Calculated properties

We ran r2SCAN on tetragonal Ba$_4$GeP (space group P4/mmm) (+1.8% shear strain between [110] and [001]) and found that its density of states within about 0.2 eV of the Fermi level is 0.629 states/eV per atom, its energy relative to the unstrained cell is 0.289 meV/atom and its shear stress is 0.130 GPa. We ran PBEsol on tetragonal CdSiN$_2$ (space group I$\bar{4}$2d) (-2.25% biaxial strain in the (001) plane) and found that its volume is 12 Å³/atom. When GeSi7C2 (space group R3m) (at 2 GPa) is calculated with r2SCAN (remark: without LO-TO splitting), the highest zone-center phonon is 761 cm-1. We ran r2SCAN+SOC on tetragonal PtRh$_2$Zn (space group I4/mmm) (remark: doubtful: the average over energy may be far from the value at the Fermi level itself, and can even change the other way) and found that its density of states within about 0.2 eV of the Fermi level is 0.901 states/eV per atom. When tetragonal Ga$_2$AgLiS$_4$ (space group I$\bar{4}$2m) is calculated with WC, the computed smallest direct gap is 1.350 eV. When tetragonal GaRh$_2$Zr (space group I4/mmm) is calculated with PBEsol, the computed band gap is 0.0 eV. When LaAuZn2Ge (space group I4mm) is calculated with HISS, the density of states within about 0.2 eV of the Fermi level is 0.339 states/eV per atom. When hexagonal Li$_3$P is calculated with HSE06, the computed band gap is 1.3 eV. We ran PBE0 on hexagonal MoW$_3$Se$_8$ (space group P$\bar{6}$m2) and found that its computed smallest direct gap is 2.449 eV. When monoclinic ZrHfSc$_4$N$_4$ (space group C2/m) is calculated with HSE06, the formation energy is -1.6 eV/atom. We ran r2SCAN on trigonal BaSi$_2$ (-1.2% uniaxial strain along [0001]) and found that its density of states within about 0.2 eV of the Fermi level is 0.305 states/eV per atom, its mean Fermi velocity is 5.700 10⁵ m/s, its energy relative to the unstrained cell is 1.039 meV/atom and its uniaxial stress, positive in tension is -0.848 GPa. When rhombohedral In$_4$HgAs$_4$S (space group R3m) is calculated with HSE06, the volume is 28 Å³/atom. When tetragonal Rh$_3$TiY$_2$ (space group P4/mmm) (on the lattice of Sc2TiRh3) is calculated with r2SCAN, the resistivity from phonons at 300 K (in the basal plane) is 31.97 μΩ cm, the resistivity from phonons at 300 K (along c) is 27.59 μΩ cm, the electron-phonon coupling constant λ is 0.577 and the electrons' mean free path at 300 K is 4.502 nm. Experiment gives BeO (P63mc) an electronic permittivity of 2.95 (square of refractive index), a refractive index of 1.728 (bromellite, single crystal, birefringent) and a size of the birefringence of 0.015 (bromellite, at 589 nm). When wurtzite BeO is calculated with PBEsol, the lowest optical phonon at the zone centre (negative if imaginary) is 323.7 cm⁻¹, the mean electronic relative permittivity is 3.124, the long-wavelength refractive index (mean over directions) is 1.767 and the birefringence (extraordinary less ordinary index) is 0.019. When rhombohedral In$_2$Ni$_3$Se$_2$ (space group R$\bar{3}$m) (-2.25% biaxial strain in the (11-20) plane, other dimensions held) is calculated with PET-OMAD-S (machine-learned potential) (remark: without LO-TO splitting), the highest zone-center phonon is 352 cm-1. We ran LDA on CdHg2Se3 (space group P3m1) and found that its volume is 27 Å³/atom. We ran HSE06+D3 on monoclinic HfTeHI (space group Cm) and found that its volume is 22 Å³/atom. We ran PBEsol on cubic AlYLaAg (space group F$\bar{4}$3m) (remark: without LO-TO splitting) and found that its highest zone-center phonon is 211 cm-1. We ran rVV10 on Si2STe3 (space group Cm) and found that its volume is 33 Å³/atom. When Ga7P4As3 (space group R3m) is calculated with PBEsol (remark: without LO-TO splitting), the highest zone-center phonon is 374 cm-1. When trigonal Zn$_2$MgS$_2$Se (space group P3m1) is calculated with evGW0@r2SCAN, the computed band gap is 3.3 eV. When BaPtZn2 (space group R-3m) is calculated with MACE-MPA-0 (machine-learned potential), the elastic constant C44 is 10.45 GPa, the Poisson's ratio (Hill average) is 0.361, the longitudinal speed of sound in a polycrystal is 2.971 km/s, the transverse speed of sound in a polycrystal is 1.384 km/s and the elastic Debye temperature is 159.2 K. We ran r2SCAN on tetragonal NaHS (space group I4/m) (+1.2% biaxial strain in the (001) plane) and found that its lowest optical phonon at the zone centre (negative if imaginary) is 38.58 cm⁻¹, its mean electronic relative permittivity is 3.186, its long-wavelength refractive index (mean over directions) is 1.785 and its birefringence (extraordinary less ordinary index) is -0.075. We ran PBEsol on tetragonal WCd$_3$N$_4$ (space group I$\bar{4}$2m) and found that its shear modulus (Hill average) is 38.27 GPa, its Young's modulus (Hill average) is 104.7 GPa, its elastic constant C11 is 171.4 GPa, its elastic constant C12 is 112.5 GPa and its elastic constant C13 is 113.5 GPa.